When HfNbCN (P3m1) is calculated with rSCAN, the electronic DOS in a window of about ±0.2 eV centered on the Fermi energy is 0.608 states/eV per atom and the mean magnitude of the group velocity on the Fermi surface is 3.022 10⁵ m/s.